DFT results

With r²SCAN on r²SCAN+rVV10 geometries, we obtain for substitutional Sr_Zr defect at the (010) 180° domain wall of Pca2_1 ZrO₂ (with the tetragonal pattern reversed and the polar layers in register, which is locally Pbca, charge -2, defect at (0, 0, 0) of the non-polar parent's cell, one defect per 54 Å² of wall, wall moving with oxygen crossing the cation plane) (remark: not checked against measurements; uncorrected for its images' field, which can attract the wall) a barrier to the wall stepping through the defect in the more favorable direction of 0.714 eV, a barrier to the wall stepping through the defect in the less favourable direction of 0.782 eV, a highest overall energy barrier for domain-wall motion past the defect in the easier direction of 0.800 eV and a maximum cumulative energy rise as the domain wall passes the defect, harder direction of 0.880 eV.
With PBEsol on r²SCAN+rVV10 geometries, we obtain for Sc_Al at the 180° (213̄0) domain wall in wurtzite AlN (an IDB* with a kink every 2½ cells, whose step moves those kinks, charge 0, one defect per 123 Å² of wall) (remark: not checked against measurements) a barrier to the wall stepping through the defect in the more favorable direction of 1.187 eV, a barrier to the wall stepping through the defect in the less favourable direction of 1.195 eV, a highest overall energy barrier for domain-wall motion past the defect in the easier direction of 1.487 eV, a maximum cumulative energy rise as the domain wall passes the defect, harder direction of 1.555 eV and an Eb of the pristine domain wall (same wall area) of 1.397 eV.
Calculations on substitutional Ta_Zr defect at the (010) 180° domain wall of Pca2_1 ZrO₂ (with the tetragonal pattern reversed and the polar layers in register, which is locally Pbca, charge +1, defect at (0, 0, 0) of the non-polar parent's cell, one defect per 54 Å² of wall, wall moving with oxygen crossing the cation plane) with HSE06 on r²SCAN+rVV10 geometries (remark: not checked against measurements; uncorrected for its images' field, which can attract the wall) yield a barrier to the wall stepping through the defect in the more favorable direction of 0.886 eV, a barrier to the wall stepping through the defect in the less favourable direction of 0.894 eV, a highest overall energy barrier for domain-wall motion past the defect in the easier direction of 0.938 eV and a maximum cumulative energy rise as the domain wall passes the defect, harder direction of 0.940 eV.
Calculations on N in place of O at the 180° domain wall on (100) in tetragonal BaTiO3 (with a and b clamped to SrTiO3, charge -1, defect at (0.5, 0.5, 0) of the non-polar parent's cell, one defect per 65 Å² of wall, wall moving held flat) with LDA on r²SCAN+rVV10 geometries (remark: not checked against measurements; uncorrected for its images' field, which can attract the wall; may not be converged with the cell's length) yield a barrier to the wall stepping through the defect in the more favorable direction of 0.299 eV, a barrier to the wall stepping through the defect in the less favourable direction of 0.300 eV, a highest overall energy barrier for domain-wall motion past the defect in the easier direction of 0.361 eV and a maximum cumulative energy rise as the domain wall passes the defect, harder direction of 0.362 eV.
Calculations on Ta_Al at the 180° (112̄0) domain wall in wurtzite AlN (the armchair inversion boundary, charge +2, one defect per 107 Å² of wall, wall moving held flat) with r²SCAN+rVV10 (remark: not checked against measurements; uncorrected for its images' field, which can attract the wall) yield a barrier to the wall stepping through the defect in the more favorable direction of 1.652 eV, a barrier to the wall stepping through the defect in the less favourable direction of 1.652 eV, a highest overall energy barrier for domain-wall motion past the defect in the easier direction of 2.071 eV and a maximum cumulative energy rise as the domain wall passes the defect, harder direction of 2.071 eV.
Calculations on substitutional Gd_Hf defect at the (100) 180° domain wall of Pca2_1 Hf₀.₅Zr₀.₅O₂ (with the tetragonal pattern kept and the polar layers in register, cations ordered in planes that alternate along c, charge -1, defect at (0, 0, 0) of the non-polar parent's cell, one defect per 51 Å² of wall, wall moving with oxygen staying in its cation tetrahedron) with PBEsol on r²SCAN+rVV10 geometries (remark: not checked against measurements; the fixed cell favours places midway through a step; depends on the cell's width; uncorrected for its images' field, which can attract the wall) yield a barrier to the wall stepping through the defect in the more favorable direction of 0.041 eV, a barrier to the wall stepping through the defect in the less favourable direction of 0.042 eV, a highest overall energy barrier for domain-wall motion past the defect in the easier direction of 0.360 eV and a maximum cumulative energy rise as the domain wall passes the defect, harder direction of 0.371 eV.
Calculations on a vacancy of Al paired with O in place of N at the 180° domain wall on (11-20) in wurtzite AlN (the armchair inversion boundary, charge -2, defect at (0.333, 0.667, 0) and (0.333, 0.667, -0.5) of the non-polar parent's cell, one defect per 107 Å² of wall, wall moving held flat) with r²SCAN on r²SCAN+rVV10 geometries (remark: not checked against measurements; the defect partly reverses its neighbours; uncorrected for its images' field, which can attract the wall) yield a barrier to the wall stepping through the defect in the more favorable direction of 0.924 eV, a barrier to the wall stepping through the defect in the less favourable direction of 1.276 eV, a highest overall energy barrier for domain-wall motion past the defect in the easier direction of 2.297 eV and a maximum cumulative energy rise as the domain wall passes the defect, harder direction of 3.138 eV.
Calculations on a vacancy of N at the 180° domain wall on (10-10) in wurtzite AlN (the zigzag inversion boundary IDB*, charge +1, one defect per 185 Å² of wall, wall moving held flat) with HSE06 on r²SCAN+rVV10 geometries (remark: not checked against measurements; uncorrected for its images' field, which can attract the wall) yield a barrier to the wall stepping through the defect in the more favorable direction of 5.231 eV, a barrier to the wall stepping through the defect in the less favourable direction of 5.486 eV, a highest overall energy barrier for domain-wall motion past the defect in the easier direction of 6.162 eV and a maximum cumulative energy rise as the domain wall passes the defect, harder direction of 6.172 eV.